First-principles data

When Tl2CrTiCl6 [#12] is calculated with r²SCAN, the formation energy per atom is -1.4 eV per atom.

When SrCa(O2)2 [#88] is calculated with HSE, the formation energy per atom is -1.9 eV per atom.

We ran r²SCAN+D3 on Cd3GaSbTe3 [#160] and found that its formation energy per atom is -0.4 eV per atom.

When Sr4Mn7As6Se2 [#8] is calculated with r²SCAN+rVV10, the formation energy per atom is -1.0 eV per atom.